{"formula": "trigonal Sr2SbCl", "sg": "P3m1, #156", "case": "neutral Sr vacancy defect (Vac_Sr) (6-fold site), 36-atom cell, μi = μi(pure element)", "xc": "MACE-MPA-0 (machine-learned potential)", "defect formation enthalpy ΔHf [eV]": 2.28}